| formula | symmetry | case | functional | result |
|---|---|---|---|---|
| ScInN2 | C2/m | +2.4% uniaxial strain along [001] | r2SCAN meta-GGA | energy relative to the unstrained structure 5.795 meV atom⁻¹; uniaxial stress (tension positive) 6.522 GPa |
| B1 CsF | - | -0.8% uniaxial strain along [001] | DFT-LDA | energy relative to the unstrained structure 0.326 meV atom⁻¹; uniaxial stress (tension positive) -0.574 GPa |
| SiS | Cmc21 | +2% biaxial strain in the (010) plane | HSE06+D3(BJ) | energy relative to the unstrained structure 7.090 meV atom⁻¹; average in-plane stress (tensile positive) 2.601 GPa |
| α-PbO2-type GeO2 | - | +1.5% biaxial strain in the (001) plane, other dimensions held | DFT (PBEsol) | energy relative to the unstrained structure 6.724 meV atom⁻¹; average in-plane stress (tensile positive) 7.472 GPa |